Relaxed structures from a DFT study of interstitial K at the Frank partial of vacancy type in Si (Fd-3m)

They can include metastable forms and reference structures, such as a clean host or a free molecule. Learned potentials proposed many of the starting structures, and made any amorphous part.

The defect in the dipole's cell (KSi616, net moment 1 μB), relaxed in r2SCAN:
617
Lattice="21.269 -20.057 -2.2998 19.0102 20.057 1.6686 0 0 15.3992" pbc="T T T"
Si 34.03 -6.103 -0.565
Si 34.085 -3.707 -0.614
Si 36.299 -2.797 -0.632
Si 27.517 -4.707 -0.527
Si 22.979 -13.419 -0.354
Si 22.999 -11.076 -0.359
Si 29.709 -10.675 -0.423
Si 25.221 -10.251 -0.384
Si 25.203 -7.913 -0.38
Si 20.758 -7.287 -0.36
Si 31.907 -7.234 -0.447
Si 27.378 -7.024 -0.415
Si 20.765 -4.979 -0.364
Si 22.974 -4.207 -0.389
Si 18.62 -1.133 -0.376
Si 18.436 -17.276 -0.333
Si 20.705 -16.533 -0.342
Si 20.727 -14.187 -0.334
Si 16.209 -13.276 -0.292
Si 16.218 -10.921 -0.286
Si 18.499 -10.319 -0.324
Si 18.517 -8.002 -0.336
Si 14.028 -6.865 -0.288
Si 14.051 -4.535 -0.327
Si 16.36 -4.164 -0.347
Si 22.839 -1.921 -0.33
Si 24.964 -1.094 -0.281
Si 11.76 -9.682 -0.179
Si 11.735 -7.301 -0.154
Si 7.352 -6.041 -0.073
K 28.884 -1.766 -0.093
Si 24.818 1.171 -0.139
Si 7.391 -3.631 -0.038
Si 9.663 -2.885 -0.044
Si 2.816 -0.388 0.041
Si 27.073 1.481 0.018
Si 7.31 0.426 0.134
Si 9.547 -0.358 0.246
Si 30.828 0.727 0.975
Si 32.953 -0.37 1.138
Si 30.821 -4.154 1.185
Si 32.885 -2.873 1.24
Si 13.194 -1.368 1.274
Si 39.71 -0.385 1.301
Si 37.47 0.397 1.27
Si 15.473 -1.137 1.429
Si 32.934 3.755 1.391
Si 32.947 6.154 1.425
Si 26.36 -13.301 1.549
Si 26.384 -10.934 1.538
Si 28.57 -9.962 1.508
Si 28.606 -7.59 1.497
Si 30.769 -6.523 1.472
Si 24.181 -4.823 1.509
Si 26.408 -3.901 1.459
Si 19.654 -1.916 1.547
Si 15.431 1.127 1.529
Si 30.653 3.138 1.46
Si 21.854 -17.296 1.581
Si 24.111 -16.509 1.575
Si 24.13 -14.151 1.569
Si 17.318 -14.111 1.624
Si 19.595 -13.421 1.597
Si 19.623 -11.081 1.598
Si 21.876 -10.324 1.572
Si 15.118 -10.072 1.648
Si 21.891 -7.989 1.571
Si 15.119 -7.731 1.631
Si 17.411 -7.23 1.593
Si 24.115 -7.158 1.55
Si 17.441 -4.933 1.578
Si 19.665 -4.221 1.564
Si 12.975 -3.651 1.597
Si 21.805 -1.145 1.595
Si 17.537 1.95 1.6
Si 26.244 6.957 1.636
Si 28.522 7.457 1.562
Si 28.507 9.818 1.559
Si 24.067 10.997 1.626
Si 24.086 13.354 1.632
Si 12.841 -10.61 1.726
Si 26.096 -1.586 1.687
Si 21.695 1.155 1.673
Si 17.349 4.228 1.681
Si 23.929 4.203 1.668
Si 12.765 4.409 1.743
Si 26.22 4.627 1.673
Si 19.547 5.01 1.671
Si 19.534 7.316 1.681
Si 14.978 7.799 1.72
Si 21.771 8.048 1.662
Si 15.012 10.158 1.724
Si 21.788 10.366 1.656
Si 17.237 11.04 1.691
Si 17.271 13.393 1.686
Si 19.526 14.185 1.665
Si 19.562 16.534 1.664
Si 21.834 17.288 1.66
Si 8.407 -6.966 1.844
Si 10.658 -6.354 1.797
Si 10.669 -3.941 1.841
Si 23.831 1.928 1.772
Si 12.791 6.784 1.763
Si 10.585 10.463 1.815
Si 3.973 -3.55 1.912
Si 6.245 -2.805 1.904
Si 3.985 2.782 1.948
Si 10.688 3.126 1.938
Si 6.221 3.629 1.942
Si 6.229 6.013 1.92
Si 8.412 6.994 1.894
Si 6.192 -0.397 2.033
Si 27.661 0.205 1.995
Si 3.953 0.394 1.981
Si 10.567 0.664 2.229
Si 29.768 -0.568 2.764
Si 29.627 -3.186 3.045
Si 12.611 -0.127 3.143
Si 34.09 0.425 3.104
Si 34.034 -3.646 3.19
Si 36.274 -2.785 3.203
Si 36.321 -0.39 3.171
Si 34.031 -6.054 3.265
Si 34.036 2.846 3.285
Si 36.305 3.58 3.27
Si 29.717 -10.656 3.427
Si 31.902 -7.154 3.389
Si 27.48 -6.842 3.416
Si 27.557 -4.461 3.385
Si 16.479 -1.895 3.371
Si 14.221 1.579 3.449
Si 29.613 4.071 3.42
Si 29.616 6.473 3.437
Si 31.871 7.064 3.371
Si 18.436 -17.273 3.518
Si 20.708 -16.527 3.509
Si 20.736 -14.178 3.517
Si 22.991 -13.4 3.496
Si 23.023 -11.049 3.491
Si 18.483 -10.336 3.527
Si 25.251 -10.191 3.462
Si 18.5 -8.017 3.518
Si 25.291 -7.834 3.457
Si 20.739 -7.299 3.497
Si 20.763 -4.992 3.48
Si 14.049 -4.538 3.523
Si 16.358 -4.163 3.503
Si 22.975 -4.223 3.452
Si 22.777 -1.943 3.536
Si 18.626 -1.136 3.464
Si 18.54 1.163 3.528
Si 25.158 10.147 3.547
Si 27.429 10.716 3.496
Si 16.185 -13.308 3.558
Si 16.2 -10.946 3.564
Si 14.025 -6.869 3.562
Si 24.885 -1.125 3.612
Si 20.679 1.939 3.588
Si 27.311 3.722 3.58
Si 13.965 3.861 3.645
Si 20.639 4.246 3.593
Si 16.152 4.816 3.618
Si 22.852 4.973 3.592
Si 16.145 7.143 3.638
Si 22.871 7.272 3.586
Si 25.154 7.806 3.562
Si 18.37 7.996 3.611
Si 18.39 10.329 3.612
Si 20.642 11.102 3.586
Si 20.673 13.44 3.586
Si 16.129 14.13 3.616
Si 22.949 14.148 3.563
Si 16.165 16.495 3.596
Si 18.418 17.296 3.594
Si 11.758 -9.692 3.669
Si 11.733 -7.308 3.695
Si 24.839 1.147 3.702
Si 11.666 7.438 3.72
Si 11.719 9.808 3.738
Si 13.876 10.859 3.664
Si 13.91 13.235 3.653
Si 7.35 -6.037 3.782
Si 7.391 -3.628 3.815
Si 9.664 -2.885 3.807
Si 9.556 6.277 3.82
Si 2.817 -0.389 3.896
Si 0.572 0.387 3.867
Si 27.112 1.427 3.874
Si 7.359 2.851 3.871
Si 9.543 3.859 3.862
Si 7.31 0.423 3.985
Si 9.547 -0.359 4.097
Si 30.757 0.397 4.836
Si 30.756 -3.896 5.044
Si 32.981 -0.414 4.998
Si 32.921 -2.854 5.115
Si 13.203 -1.37 5.125
Si 39.699 -0.381 5.148
Si 37.453 0.399 5.115
Si 30.722 -6.333 5.241
Si 32.889 3.681 5.229
Si 28.576 -9.911 5.343
Si 28.626 -7.523 5.328
Si 26.35 -3.871 5.331
Si 15.483 -1.135 5.28
Si 30.622 2.941 5.254
Si 32.919 6.099 5.273
Si 21.854 -17.291 5.432
Si 24.112 -16.5 5.425
Si 24.136 -14.14 5.417
Si 19.592 -13.422 5.446
Si 26.364 -13.28 5.394
Si 19.623 -11.083 5.446
Si 26.397 -10.906 5.38
Si 21.879 -10.322 5.418
Si 21.906 -7.988 5.412
Si 17.401 -7.238 5.445
Si 24.136 -7.149 5.385
Si 17.44 -4.941 5.425
Si 24.156 -4.818 5.375
Si 19.664 -4.228 5.411
Si 12.976 -3.653 5.447
Si 19.624 -1.922 5.405
Si 15.425 1.129 5.381
Si 17.531 1.948 5.448
Si 28.541 7.397 5.381
Si 28.515 9.777 5.395
Si 17.314 -14.117 5.473
Si 15.109 -10.084 5.497
Si 15.11 -7.741 5.481
Si 26.096 -1.581 5.536
Si 21.767 -1.154 5.459
Si 21.695 1.148 5.514
Si 17.347 4.226 5.533
Si 23.937 4.191 5.509
Si 26.236 4.601 5.5
Si 19.544 5.009 5.521
Si 26.252 6.935 5.471
Si 19.532 7.316 5.532
Si 21.768 8.048 5.512
Si 21.786 10.366 5.507
Si 17.24 11.039 5.544
Si 24.064 11.001 5.475
Si 17.274 13.392 5.539
Si 24.084 13.357 5.482
Si 19.527 14.185 5.517
Si 19.564 16.534 5.517
Si 21.835 17.288 5.513
Si 12.833 -10.628 5.574
Si 10.659 -6.357 5.645
Si 23.835 1.916 5.605
Si 12.769 4.394 5.603
Si 12.802 6.763 5.63
Si 14.981 7.794 5.576
Si 15.019 10.152 5.581
Si 8.411 -6.98 5.688
Si 10.669 -3.943 5.69
Si 8.411 7.007 5.745
Si 10.572 10.52 5.664
Si 3.975 -3.552 5.762
Si 6.245 -2.803 5.755
Si 27.689 0.148 5.829
Si 3.957 0.396 5.831
Si 3.986 2.784 5.8
Si 10.69 3.119 5.793
Si 6.222 3.632 5.794
Si 6.233 6.019 5.772
Si 6.193 -0.397 5.885
Si 10.568 0.661 6.081
Si 29.737 -0.66 6.694
Si 34.057 -3.648 7.05
Si 29.614 -3.146 6.975
Si 36.319 -0.387 7.027
Si 12.614 -0.129 6.993
Si 34.082 0.415 6.966
Si 34.031 -6.045 7.112
Si 36.286 -2.782 7.057
Si 34.024 2.831 7.133
Si 36.295 3.576 7.119
Si 31.868 -7.072 7.167
Si 27.542 -4.431 7.234
Si 16.479 -1.9 7.228
Si 29.614 3.999 7.231
Si 31.861 7.042 7.215
Si 22.993 -13.392 7.344
Si 23.03 -11.041 7.337
Si 29.715 -10.628 7.259
Si 25.259 -10.177 7.307
Si 25.301 -7.816 7.301
Si 20.746 -7.302 7.341
Si 27.49 -6.814 7.259
Si 20.752 -4.995 7.336
Si 22.958 -4.224 7.315
Si 18.625 -1.139 7.331
Si 14.223 1.578 7.309
Si 29.616 6.42 7.27
Si 27.437 10.693 7.334
Si 18.427 -17.269 7.371
Si 20.703 -16.523 7.36
Si 20.737 -14.174 7.365
Si 16.179 -13.314 7.407
Si 16.198 -10.951 7.413
Si 18.481 -10.339 7.375
Si 18.504 -8.02 7.365
Si 14.022 -6.874 7.411
Si 14.05 -4.542 7.372
Si 16.359 -4.168 7.35
Si 22.767 -1.945 7.389
Si 18.535 1.16 7.373
Si 20.672 1.935 7.425
Si 27.307 3.709 7.418
Si 20.642 4.243 7.438
Si 22.857 4.968 7.432
Si 22.875 7.268 7.429
Si 25.158 7.805 7.394
Si 25.161 10.144 7.388
Si 20.641 11.101 7.438
Si 20.67 13.439 7.439
Si 22.947 14.146 7.416
Si 16.15 16.502 7.433
Si 18.408 17.299 7.437
Si 11.757 -9.698 7.516
Si 11.731 -7.313 7.544
Si 24.873 -1.126 7.453
Si 24.824 1.143 7.546
Si 13.966 3.86 7.507
Si 16.153 4.814 7.471
Si 16.147 7.14 7.493
Si 18.37 7.995 7.463
Si 18.389 10.328 7.466
Si 13.87 10.881 7.503
Si 13.906 13.263 7.489
Si 16.129 14.139 7.464
Si 7.352 -6.042 7.625
Si 11.661 7.456 7.565
Si 11.713 9.833 7.574
Si 7.392 -3.631 7.662
Si 9.664 -2.886 7.657
Si 2.818 -0.387 7.741
Si 0.575 0.391 7.71
Si 27.096 1.416 7.679
Si 7.361 2.853 7.721
Si 9.542 3.864 7.711
Si 9.556 6.285 7.666
Si 7.311 0.425 7.836
Si 9.548 -0.359 7.948
Si 30.735 0.379 8.687
Si 30.777 -3.932 8.893
Si 32.966 -0.422 8.859
Si 32.93 -2.867 8.97
Si 13.196 -1.372 8.975
Si 39.712 -0.38 8.992
Si 37.473 0.404 8.956
Si 30.722 -6.34 9.089
Si 15.475 -1.143 9.131
Si 30.606 2.917 9.115
Si 32.874 3.671 9.077
Si 32.912 6.091 9.121
Si 26.365 -13.279 9.24
Si 26.398 -10.905 9.226
Si 28.577 -9.911 9.186
Si 28.623 -7.523 9.171
Si 24.141 -7.147 9.233
Si 24.158 -4.815 9.23
Si 26.356 -3.866 9.193
Si 15.437 1.12 9.232
Si 28.545 7.375 9.219
Si 28.518 9.762 9.239
Si 21.855 -17.291 9.278
Si 24.113 -16.5 9.271
Si 17.312 -14.113 9.325
Si 24.137 -14.139 9.264
Si 19.592 -13.42 9.295
Si 19.625 -11.081 9.294
Si 21.881 -10.32 9.265
Si 15.11 -10.083 9.346
Si 21.91 -7.986 9.26
Si 15.113 -7.74 9.33
Si 17.405 -7.236 9.291
Si 17.437 -4.939 9.277
Si 19.66 -4.227 9.266
Si 12.976 -3.655 9.296
Si 19.647 -1.921 9.268
Si 21.796 -1.152 9.329
Si 17.542 1.947 9.301
Si 26.225 4.628 9.321
Si 26.248 6.951 9.309
Si 24.069 10.993 9.323
Si 24.087 13.351 9.33
Si 12.834 -10.626 9.423
Si 26.095 -1.567 9.377
Si 21.675 1.148 9.356
Si 23.806 1.921 9.436
Si 17.353 4.224 9.382
Si 23.932 4.195 9.357
Si 19.55 5.007 9.369
Si 19.537 7.314 9.38
Si 14.975 7.804 9.423
Si 21.774 8.045 9.358
Si 15.006 10.164 9.425
Si 21.79 10.364 9.354
Si 17.233 11.043 9.394
Si 17.262 13.395 9.392
Si 19.52 14.186 9.368
Si 19.562 16.535 9.359
Si 21.833 17.289 9.359
Si 8.41 -6.977 9.532
Si 10.658 -6.357 9.493
Si 10.669 -3.945 9.539
Si 12.763 4.416 9.458
Si 12.787 6.796 9.486
Si 10.555 10.582 9.479
Si 3.973 -3.552 9.61
Si 6.244 -2.805 9.602
Si 3.988 2.788 9.647
Si 10.691 3.125 9.641
Si 6.223 3.64 9.64
Si 6.236 6.03 9.615
Si 8.411 7.027 9.585
Si 6.192 -0.397 9.733
Si 27.655 0.199 9.662
Si 3.955 0.398 9.679
Si 10.569 0.665 9.93
Si 29.654 -0.771 10.424
Si 29.575 -3.176 10.741
Si 12.613 -0.128 10.842
Si 34.118 0.443 10.78
Si 34.101 -3.685 10.87
Si 36.309 -2.781 10.898
Si 36.341 -0.382 10.861
Si 34.004 -6.058 10.985
Si 34.002 2.845 10.992
Si 36.282 3.58 10.976
Si 29.71 -10.635 11.108
Si 27.494 -6.862 11.123
Si 31.769 -6.947 11.123
Si 27.55 -4.482 11.086
Si 16.475 -1.899 11.077
Si 29.594 3.999 11.109
Si 29.617 6.423 11.127
Si 31.862 7.043 11.064
Si 18.433 -17.272 11.216
Si 20.706 -16.526 11.206
Si 20.736 -14.176 11.213
Si 22.992 -13.398 11.192
Si 23.025 -11.046 11.185
Si 18.487 -10.332 11.223
Si 25.254 -10.192 11.157
Si 18.507 -8.014 11.213
Si 25.296 -7.832 11.152
Si 20.749 -7.296 11.188
Si 20.757 -4.989 11.187
Si 14.05 -4.538 11.222
Si 16.359 -4.166 11.203
Si 22.965 -4.22 11.169
Si 18.619 -1.135 11.177
Si 18.546 1.164 11.23
Si 14.227 1.574 11.151
Si 25.162 7.798 11.249
Si 25.163 10.139 11.24
Si 27.436 10.699 11.173
Si 16.183 -13.301 11.26
Si 16.203 -10.94 11.263
Si 14.026 -6.868 11.26
Si 22.821 -1.938 11.263
Si 24.944 -1.116 11.334
Si 20.685 1.939 11.284
Si 27.277 3.795 11.256
Si 13.971 3.856 11.346
Si 20.645 4.246 11.29
Si 16.156 4.817 11.316
Si 22.86 4.973 11.284
Si 16.148 7.145 11.336
Si 22.877 7.272 11.279
Si 18.373 7.995 11.309
Si 18.391 10.328 11.31
Si 20.644 11.101 11.284
Si 13.876 13.254 11.347
Si 20.673 13.439 11.285
Si 16.11 14.137 11.32
Si 22.949 14.145 11.262
Si 16.169 16.501 11.279
Si 18.421 17.3 11.284
Si 11.759 -9.688 11.364
Si 11.734 -7.306 11.393
Si 24.767 1.151 11.383
Si 11.64 7.511 11.419
Si 11.665 9.917 11.433
Si 13.859 10.883 11.355
Si 7.352 -6.043 11.473
Si 7.391 -3.632 11.51
Si 9.664 -2.886 11.506
Si 27.004 1.531 11.451
Si 9.555 6.298 11.507
Si 2.817 -0.387 11.592
Si 0.572 0.39 11.562
Si 7.362 2.857 11.566
Si 9.543 3.873 11.555
Si 7.311 0.427 11.683
Si 9.547 -0.359 11.795
Si 30.849 -0.565 12.507
Si 33.187 -0.501 12.691
Si 30.74 -2.93 12.772
Si 33.115 -2.87 12.816
Si 13.196 -1.369 12.825
Si 39.703 -0.383 12.845
Si 37.46 0.399 12.816
Si 28.545 -10.022 13.047
Si 26.392 -3.845 13.033
Si 15.475 -1.14 12.981
Si 32.866 3.691 12.961
Si 32.914 6.111 12.979
Si 21.851 -17.299 13.127
Si 24.108 -16.514 13.121
Si 24.123 -14.158 13.115
Si 19.6 -13.415 13.143
Si 26.351 -13.316 13.092
Si 19.629 -11.074 13.142
Si 26.361 -10.957 13.081
Si 21.885 -10.316 13.115
Si 21.91 -7.979 13.107
Si 28.532 -7.679 13.061
Si 17.414 -7.228 13.142
Si 24.143 -7.142 13.081
Si 17.442 -4.933 13.128
Si 24.176 -4.8 13.081
Si 19.664 -4.221 13.116
Si 12.975 -3.652 13.146
Si 19.639 -1.916 13.109
Si 15.434 1.124 13.081
Si 28.536 7.415 13.062
Si 28.514 9.789 13.081
Si 17.323 -14.103 13.172
Si 15.123 -10.063 13.196
Si 15.122 -7.724 13.18
Si 30.568 -6.488 13.201
Si 26.274 -1.501 13.224
Si 21.784 -1.143 13.164
Si 21.695 1.158 13.221
Si 17.54 1.95 13.15
Si 30.53 3.178 13.16
Si 17.352 4.228 13.231
Si 23.935 4.207 13.212
Si 26.231 4.626 13.214
Si 19.55 5.008 13.219
Si 26.249 6.953 13.178
Si 19.537 7.315 13.229
Si 21.774 8.046 13.209
Si 21.789 10.364 13.204
Si 17.236 11.041 13.239
Si 24.069 10.994 13.173
Si 17.268 13.393 13.234
Si 24.087 13.352 13.179
Si 19.524 14.186 13.214
Si 19.562 16.535 13.212
Si 21.834 17.289 13.21
Si 12.848 -10.595 13.274
Si 10.659 -6.356 13.343
Si 23.831 1.935 13.312
Si 12.766 4.408 13.29
Si 12.792 6.784 13.307
Si 14.978 7.802 13.268
Si 15.009 10.162 13.269
Si 8.41 -6.975 13.384
Si 10.668 -3.943 13.389
Si 27.738 0.507 13.425
Si 8.415 7.022 13.43
Si 10.517 10.654 13.383
Si 3.974 -3.552 13.46
Si 6.245 -2.805 13.452
Si 3.956 0.397 13.529
Si 3.988 2.787 13.495
Si 10.689 3.127 13.485
Si 6.225 3.638 13.487
Si 6.234 6.027 13.462
Si 6.193 -0.397 13.582
Si 10.567 0.665 13.777
Si 30.018 0.955 13.976
Si 29.883 -4.454 14.364
Si 36.337 -0.395 14.735
Si 12.611 -0.125 14.691
Si 34.121 0.441 14.672
Si 34.037 2.857 14.843
Si 36.308 3.588 14.82
Si 16.476 -1.897 14.926
Si 31.872 7.085 14.921
Si 14.223 1.58 14.998
Si 29.58 4.246 15.042
Si 29.594 6.589 15.018
Si 27.434 10.702 15.029
Si 18.545 1.166 15.079
Si 20.684 1.941 15.139
Si 20.643 4.248 15.142
Si 22.857 4.974 15.139
Si 22.875 7.273 15.133
Si 25.158 7.807 15.108
Si 25.161 10.146 15.094
Si 20.643 11.101 15.134
Si 20.672 13.439 15.134
Si 22.95 14.145 15.112
Si 16.161 16.499 15.136
Si 18.415 17.298 15.139
Si 27.302 3.776 15.159
Si 13.966 3.863 15.192
Si 16.154 4.817 15.166
Si 16.146 7.144 15.185
Si 11.656 7.467 15.242
Si 18.372 7.996 15.159
Si 11.698 9.852 15.245
Si 18.389 10.328 15.16
Si 13.869 10.873 15.203
Si 13.9 13.25 15.192
Si 16.125 14.135 15.162
Si 0.57 0.385 15.413
Si 7.36 2.856 15.416
Si 9.542 3.867 15.404
Si 9.553 6.291 15.356
